β-ZrF4 (100) facet, reaction Zr(C2H5)3* + F* + C2H6(g) → Zr(C2H5)4* + HF(g) at a top Zr atom (originally bonded to 6 F), 1.54 nm² cell by r2SCAN+rVV10 (remark: not checked against measurements) → reaction energy of the ligand's uptake 4.07 eV
LaCl3(10-10) facet, reaction La(PMe3)* + PMe3(g) → La(PMe3)2* at a top La atom (originally bonded to 8 Cl), 1.96 nm² cell by rev-vdW-DF2//r2SCAN+rVV10 (remark: not checked against measurements; a state may be metastable) → reaction energy of the ligand's uptake 0.19 eV
ZnF2(110) facet, reaction Zn* + CO(g) → Zn(CO)* at a top Zn atom (originally bonded to 5 F), 1.65 nm² cell by RPBE//r2SCAN+rVV10 (remark: not checked against measurements) → reaction energy of the ligand's uptake -0.16 eV
fluorinated α-Al2O3(0001), with 15.3 F per nm², reaction Al* + F* + Si(CH3)3(OCH3)(g) → Al(OCH3)* + SiF(CH3)3(g) at a top Al atom (originally bonded to 3 O and 3 F), 1.37 nm² cell by ωB97M-V//r2SCAN+rVV10 (remark: not checked against measurements) → reaction energy of the ligand's uptake -0.44 eV
a-HfO2 with 6.7 F/nm², reaction Hf* + F* + SiH4(g) → HfH* + SiH3F(g) at a top Hf atom (originally bonded to 5 F and 1 O), 1.19 nm² cell by RPBE//r2SCAN+rVV10 (remark: not checked against measurements; one patch of a glass that a learned potential made; the surface is metastable, as it has a lower form) → reaction energy of the ligand's uptake 0.80 eV
adsorbate-free m-ZrO2(-111), reaction Zr(CH3COO)* + CH3COOH(g) → Zr(CH3COO)2* + H* (on O) at a top Zr atom (originally bonded to 6 O), 1.33 nm² cell by RPBE//r2SCAN+rVV10 (remark: not checked against measurements; a state may be metastable) → reaction energy of the ligand's uptake -0.49 eV
InF3(01-12), reaction In* + F* + HBr(g) → InBr* + HF(g) at a top In atom (originally bonded to 6 F), 1.17 nm² cell by r2SCAN+rVV10 (remark: not checked against measurements) → reaction energy of the ligand's uptake -0.50 eV
fluorinated wurtzite ZnO(10-10) with 11.9 F/nm², reaction Zn* + F* + Hacnac(g) → Zn(acnac)* + HF(g) (acnac = 4-iminopent-2-en-2-olate) at a top Zn atom (originally bonded to 4 F and 1 O), 1.34 nm² cell by ωB97M-V//r2SCAN+rVV10 (remark: not checked against measurements; the surface is metastable, as it has a lower form) → reaction energy of the ligand's uptake -0.65 eV
α-AlF3(01-12) with a single AlF3 ad-unit, reaction AlBr* + F* + HBr(g) → AlBr2* + HF(g) at the added Al atom (originally bonded to 5 F), 1.92 nm² cell by RPBE//r2SCAN+rVV10 (remark: not checked against measurements; a state may be metastable) → reaction energy of the ligand's uptake 0.57 eV
δ-phase ZnCl2(100), reaction Zn(PMe3)* + PMe3(g) → Zn(PMe3)2* at a top Zn atom (originally bonded to 4 Cl), 1.82 nm² cell by r2SCAN+rVV10 (remark: not checked against measurements; a state may be metastable) → reaction energy of the ligand's uptake -0.75 eV
HfF4 in amorphous form, reaction Hf(CH3)3* + F* + Al(CH3)3(g) → Hf(CH3)4* + AlF(CH3)2(g) at a top Hf atom (originally bonded to 6 F), 1.39 nm² cell by ωB97M-V//r2SCAN+rVV10 (remark: not checked against measurements; one site of one small amorphous model) → reaction energy of the ligand's uptake 1.03 eV
β-ZrF4(-111), reaction ZrBr2* + F* + SiBr4(g) → ZrBr3* + SiFBr3(g) at a top Zr atom (originally bonded to 6 F), 1.80 nm² cell by r2SCAN+rVV10 (remark: not checked against measurements; a state may be metastable) → reaction energy of the ligand's uptake -0.06 eV
bare (111) facet of bixbyite-structured In2O3, reaction InCl3* + THF(g) → InCl3(THF)* at a top In atom (originally bonded to 5 O), 1.78 nm² cell by RPBE//r2SCAN+rVV10 (remark: not checked against measurements; a state may be metastable; the last uptake includes an O atom's return to its site) → reaction energy of the ligand's uptake -0.76 eV
NiCl2(10-14) facet, reaction Ni(py)* + pyridine(g) → Ni(py)2* (py = pyridine) at a top Ni atom (originally bonded to 5 Cl), 1.44 nm² cell by r2SCAN+rVV10 (remark: not checked against measurements) → reaction energy of the ligand's uptake -0.01 eV
GaF3 in amorphous form, reaction Ga(CH3)* + F* + CH4(g) → Ga(CH3)2* + HF(g) at a top Ga atom (originally bonded to 5 F), 1.39 nm² cell by ωB97M-V//r2SCAN+rVV10 (remark: not checked against measurements; a state may be metastable; one site of one small amorphous model) → reaction energy of the ligand's uptake 1.94 eV
CuCl2(001), reaction Cu(CH3)* + Cl* + CH4(g) → Cu(CH3)2* + HCl(g) at a top Cu atom (originally bonded to 4 Cl), 1.67 nm² cell by HSE06-D3(BJ)//r2SCAN+rVV10 (remark: not checked against measurements; a lower magnetic state may exist; a state may be metastable; an electron also moves, which the equation doesn't show; its electronic state is in doubt) → reaction energy of the ligand's uptake 1.60 eV
5-fold site on the ScF3(100) surface, reaction Sc* + TMEDA(g) → Sc(TMEDA)* (TMEDA = tetramethylethylenediamine) at a top Sc atom (originally bonded to 5 F), 1.62 nm² cell by rev-vdW-DF2//r2SCAN+rVV10 (remark: not checked against measurements) → reaction energy of the ligand's uptake -1.80 eV
AlOF in amorphous form, reaction Al* + F* + HCOOH(g) → Al(HCOO)* + HF(g) at a top Al atom (originally bonded to 4 F and 2 O), in a rebuilt form of the surface, 1.39 nm² cell by rev-vdW-DF2//r2SCAN+rVV10 (remark: not checked against measurements; one site of one small amorphous model) → reaction energy of the ligand's uptake -0.74 eV
CaF2(111) facet, reaction Ca* + F* + CH3COOH(g) → Ca(CH3COO)* + HF(g) at a top Ca atom (originally bonded to 7 F), 1.52 nm² cell by RPBE//r2SCAN+rVV10 (remark: not checked against measurements) → reaction energy of the ligand's uptake 0.48 eV
MnCl2(10-14), reaction Mn* + CO(g) → Mn(CO)* at a top Mn atom (originally bonded to 5 Cl), 1.58 nm² cell by ωB97M-V//r2SCAN+rVV10 (remark: not checked against measurements) → reaction energy of the ligand's uptake -0.36 eV
LaF3(0001) facet, reaction La(NMe2)2* + F* + HNMe2(g) → La(NMe2)3* + HF(g) at a top La atom (originally bonded to 9 F), 1.33 nm² cell by r2SCAN+rVV10 (remark: not checked against measurements; a state may be metastable) → reaction energy of the ligand's uptake 2.18 eV
MgCl2(10-14) facet, reaction Mg* + Cl* + HBr(g) → MgBr* + HCl(g) at a top Mg atom (originally bonded to 5 Cl), 1.56 nm² cell by rev-vdW-DF2//r2SCAN+rVV10 (remark: not checked against measurements) → reaction energy of the ligand's uptake 0.01 eV
fluorinated anatase TiO2(101), with 10.3 F per nm², reaction Ti(acac)* + F* + Sn(acac)2(g) → Ti(acac)2* + SnF(acac)(g) at a top Ti atom (originally bonded to 4 O and 2 F), 1.16 nm² cell by RPBE//r2SCAN+rVV10 (remark: not checked against measurements; crowded by its periodic images) → reaction energy of the ligand's uptake 0.73 eV
a-SiO2 with 4.1 F/nm², reaction Si* + F* + HCl(g) → SiCl* + HF(g) at a top Si atom (originally bonded to 3 O and 1 F), 1.45 nm² cell by HSE06-D3(BJ)//r2SCAN+rVV10 (remark: not checked against measurements; one patch of a glass that a learned potential made) → reaction energy of the ligand's uptake 0.47 eV